ordered In0.2Al0.8As0.8Sb0.2 (Imm2, orthorhombic), uniaxial [100] strain of -1.2% by TPSS -> calculated band gap E_g 1.10 eV
Ni6FeMn (P4/mmm, tetragonal), under biaxial strain of -3.6% in the (001) plane, other dimensions fixed by DFT-LDA -> calculated band gap E_g 0.00 eV